Within r²SCAN+rVV10, the reaction O-H* + O-SiCl3* → (O)2SiCl2* + HCl (later ligand exchange; following O-H* + SiCl4 → O-SiCl3* + HCl; the grafted Si is bonded to one O of the surface) on α-cristobalite SiO2(101) with 4.9 single Si-OH groups per nm² (1.63 nm² simulation cell) is found to have a Bader charge on the reacting O atom in the transition state of -1.57 e, a Bader charge on the reacting H atom in the transition state of 0.61 e, a Bader charge on the reacting Si atom in the transition state of 3.12 e and a Bader charge on the reacting Cl atom in the transition state of -0.65 e.